First-principles data

[HSE06] Zn6RuCa2 (0001) in P-3m1, trigonal, 5.8 Å film: average DOS within approximately ±0.2 eV of the Fermi level = 0.483 states/eV per atom
[PBEsol] Sc2O (0 0 1) in I4_1/amd, tetragonal, 12.0 Å film: average DOS within approximately ±0.2 eV of the Fermi level = 0.832 states/eV per atom
[LDA] Hf3Au2CuAl3 in P-62m, (10-10) surface, 5.8 Å film: average DOS within approximately ±0.2 eV of the Fermi level = 0.910 states/eV per atom
[r2SCAN] Nb2Ta6Ti (0001) in P-3m1, trigonal, 17.0 Å film: average DOS within approximately ±0.2 eV of the Fermi level = 1.439 states/eV per atom
[PBEsol] Nb4BSi (1 0 1) in P4/mcc, tetragonal, 5.7 Å film: average DOS within approximately ±0.2 eV of the Fermi level = 0.848 states/eV per atom
[PBEsol] AlNiPtCo (11-20) in R3m, rhombohedral, 8.1 Å film: average DOS within approximately ±0.2 eV of the Fermi level = 1.068 states/eV per atom, near-EF spin polarization = -61.96 %, maximum local spin moment = 1.574 μB
[PBEsol] Ba8ZnGa2 in C2/m, (010) surface, 8.6 Å film: average DOS within approximately ±0.2 eV of the Fermi level = 1.329 states/eV per atom
[HSEsol+SOC] PdHg in P213, (001) surface, 10.4 Å film: average DOS within approximately ±0.2 eV of the Fermi level = 0.233 states/eV per atom